First-principles data

second transition state in the aqueous cleavage of the Si-Si bond of SiH(NH2)2-SiH3 (a cluster model of silicon-rich nitride) by HF2⁻, 3 further explicit waters, etchant at 1 mol/L, associative path; at this point: Si-F forms
functional: B3LYP-D4/C-PCM
silicon–silicon separation along the bond to the leaving group: 2.359 Å
abs(ν_imag): 133 cm⁻¹
forming Si–F bond distance: 2.292 Å
angle θ between the incipient bond and the bond to the leaving group (LG): 74 °